At the evGW0@r2SCAN level, magnesium carbodiimide (space group R-3m) shows a calculated band-gap energy of 6.69 eV.
At the DFT-HSE06 level, CuGaSnSe4 (space group I-4) ((001) plane strained biaxially by -2%) shows an out-of-plane strain ε_⊥ for the (001) orientation of 1.873 %.